Crystal  System  Functional  Remark  Result
monoclinic HfO2(-111) hydroxylated to 2.3 bridged and 2.3 terminal OH groups/nm²  F atom (bonded to Hf of the surface; accepting an H bond from O; one of 2 alike) of reacted F2 (split into 2 × F (on Hf)), adsorption density 0.76 nm⁻²  r2SCAN ΔSCF on r2SCAN+rVV10 geometries  not checked against measurements; other products may be lower  F 1s CLS vs. F-bonded F in gas-phase F2 -7.56 eV; ΔBE_initial(F 1s) vs F bonded to F in gas-phase F2 -4.68 eV; screening contribution to the F 1s binding energy shift vs. F bonded to F in gaseous F2 -2.88 eV
pristine CoSi2(111) terminated by a complete Si–Co–Si triple layer  F atom (bonded to C) of intact adsorbed CF, adsorption density 0.91 nm⁻²  PBEsol ΔSCF on r2SCAN+rVV10 geometries  not checked against measurements; at best metastable, as a reacted form is lower; a bond of the surface opens  F 1s XPS chemical shift referenced to F bonded to H in the free HF molecule after addition of the adsorbate-free surface's work function -4.14 eV
bare C54-phase TiSi2(001)  F atom (bonded to C, and to Ti of the surface; F-C 1.57 Å, F-surface Ti 2.10 Å; one of 2 alike) of intact adsorbed hexafluorobutadiene, adsorption density 0.64 nm⁻²  RPBE ΔSCF on r2SCAN+rVV10 geometries  not checked against measurements; the thin slab distorts; the surface is metastable, as it has a lower form; at best metastable, as a reacted form is lower  F 1s XPS chemical shift from F in the 1.35 Å F–C bond of gas-phase C4F6 (work function of the adsorbate-free surface added) -4.38 eV
H/Si(100)-(2×1) (1 ML, one H per dimer atom)  F atom (in C4F5; bonded to C; F-C 1.36 Å) of reacted hexafluorobutadiene (split into C4F5 (on Si) and F (on Si)), adsorption density 0.85 nm⁻²  r2SCAN ΔSCF on r2SCAN+rVV10 geometries  not checked against measurements; other products may be lower  shift in fluorine 1s binding energy from that of fluorine bonded to carbon at a distance of 1.35 Å in C4F6 vapour -1.93 eV; initial-state part of the F 1s shift (relative to F bonded to C in gaseous C4F6, 1.35 Å from its heavy neighbour) -0.38 eV; final-state (screening) part of the F 1s shift (relative to F bonded to C in gaseous C4F6, 1.35 Å from its heavy neighbour) -1.55 eV